amorphous Ti67Ta28Pb5 oxide was studied in r2SCAN+rVV10 (remark: a learned potential made the glass; this method failed its lab check; its conductivities tend to be low), where its κAF at 300 K equals 0.898 W/m·K and its thermal diffusivity at 300 K equals 0.364 mm²/s.
Within r2SCAN with HSE06's shift, Al20.3La9.2Zr6.5Si2.3O61.8 glass (remark: a learned potential made the glass) is found to have a theoretical optical gap E_opt from Tauc extrapolation of 5.587 eV and a n (λ = 633 nm) of 1.876.
Ti22Hf8.5Y3.4O66.1 glass was studied in r2SCAN+rVV10 (remark: a learned potential made the glass; this method failed its lab check; its conductivities tend to be low), where its thermal conductivity at 100 K from Allen-Feldman theory equals 0.440 W/m·K, its thermal conductivity at 150 K from Allen-Feldman theory equals 0.642 W/m·K, its thermal conductivity at 200 K from Allen-Feldman theory equals 0.794 W/m·K, its thermal conductivity at 250 K from Allen-Feldman theory equals 0.904 W/m·K, its thermal conductivity at 400 K from Allen-Feldman theory equals 1.09 W/m·K and its thermal conductivity at 500 K from Allen-Feldman theory equals 1.14 W/m·K.
Within r²SCAN, non-crystalline CoFeB (atomic ratio Co:Fe:B = 45:29:26) (remark: a learned potential made the glass) is found to have a specific heat capacity in the harmonic approximation at 500 K of 0.513 J g⁻¹ K⁻¹ and a specific heat capacity in the harmonic approximation at 600 K of 0.524 J g⁻¹ K⁻¹.
amorphous Hf38La31Zr22Ta9 oxide was studied in r2SCAN+rVV10 (remark: a learned potential made the glass), where its ρ equals 7.311 g/cm3, its Young's modulus E equals 116.732 GPa, its average coordination number of the cations equals 6.435, its average nearest-neighbor bond length equals 2.231 Å and its formation energy per atom equals -3.674 eV per atom.
amorphous Ta73Al27 oxide was studied in r2SCAN+rVV10 (remark: a learned potential made the glass), where its ρ equals 6.73 g/cm3.
Within r2SCAN+rVV10, amorphous Si44N32C24 at 2.489 g/cm³ (remark: a learned potential made the glass; this method failed its lab check; its conductivities tend to be low) is found to have a thermal conductivity at 100 K from Allen-Feldman theory of 0.457 W/m·K, a thermal conductivity at 150 K from Allen-Feldman theory of 0.718 W/m·K, a thermal conductivity at 200 K from Allen-Feldman theory of 0.908 W/m·K, a thermal conductivity at 250 K from Allen-Feldman theory of 1.04 W/m·K, a thermal conductivity at 400 K from Allen-Feldman theory of 1.26 W/m·K and a thermal conductivity at 500 K from Allen-Feldman theory of 1.32 W/m·K.
Within r²SCAN, amorphous Si72Mg28 oxynitride with 41% N (remark: a learned potential made the glass) is found to have a static relative permittivity of 7.788.
Si29.8Sr2.8Al2.1O65.4 glass was studied in r2SCAN+rVV10 (remark: a learned potential made the glass; the cells have voids), where its Born effective charge averaged over Al atoms equals 2.71 e, its Born effective charge averaged over O atoms equals -1.65 e, its Born effective charge averaged over Si atoms equals 3.21 e and its Born effective charge averaged over Sr atoms equals 2.44 e.
A substitutional Nb impurity at the Y site in Y2O3 glass (averaged over sites) was studied in HSE06 (remark: this method failed its lab check; a learned potential made the glass), where its (+/−) charge transition level above the VBM equals 4.45 eV and its (+/−) charge transition level below the CBM equals 0.75 eV.
Within r2SCAN+rVV10, GeSbTeSe glass (atomic ratio Ge:Sb:Te:Se = 23:23:25:29) (remark: a learned potential made the glass) is found to have a clamped-ion relative permittivity of 15.0 and a static relative permittivity of 35.8.
Within r²SCAN, amorphous Ta59Nb23Al18 (remark: a learned potential made the glass; some cells are partly ordered; this method failed its lab check) is found to have a total thermal conductivity (300 K) of 5.44 W/m·K, a κel(300 K) of 4.98 W/m·K and a lattice component of the thermal conductivity at 300 K of 0.46 W/m·K.
Within r2SCAN+rVV10, Hf25.3Si8O66.7 glass (remark: a learned potential made the glass) is found to have a specific heat capacity in the harmonic approximation at 100 K of 0.127 J g⁻¹ K⁻¹, a specific heat capacity in the harmonic approximation at 150 K of 0.189 J g⁻¹ K⁻¹, a specific heat capacity in the harmonic approximation at 200 K of 0.239 J g⁻¹ K⁻¹, a specific heat capacity in the harmonic approximation at 250 K of 0.278 J g⁻¹ K⁻¹, a specific heat capacity in the harmonic approximation at 300 K of 0.308 J g⁻¹ K⁻¹ and a specific heat capacity in the harmonic approximation at 400 K of 0.348 J g⁻¹ K⁻¹.
A vacant Zr site in ZrO2 glass (averaged over sites) was studied in r²SCAN (remark: the same calculation in HSE06 failed its lab check; a learned potential made the glass), where its (2−/3−) charge transition level above the VBM equals 1.46 eV, its (3−/4−) charge transition level above the VBM equals 1.12 eV and its (2−/4−) charge transition level above the VBM equals 1.29 eV.
Within r2SCAN+rVV10, GeAsSe glass (atomic ratio Ge:As:Se = 21:9:70) (remark: a learned potential made the glass) is found to have a Born effective charge averaged over As atoms of 1.63 e, a Born effective charge averaged over Ge atoms of 2.40 e and a Born effective charge averaged over Se atoms of -0.94 e.
Within r2SCAN+rVV10, Si3Te5Se2 glass (remark: a learned potential made the glass) is found to have a specific heat capacity in the harmonic approximation at 100 K of 0.183 J g⁻¹ K⁻¹, a specific heat capacity in the harmonic approximation at 150 K of 0.217 J g⁻¹ K⁻¹, a specific heat capacity in the harmonic approximation at 200 K of 0.239 J g⁻¹ K⁻¹, a specific heat capacity in the harmonic approximation at 250 K of 0.252 J g⁻¹ K⁻¹, a specific heat capacity in the harmonic approximation at 300 K of 0.260 J g⁻¹ K⁻¹ and a specific heat capacity in the harmonic approximation at 400 K of 0.270 J g⁻¹ K⁻¹.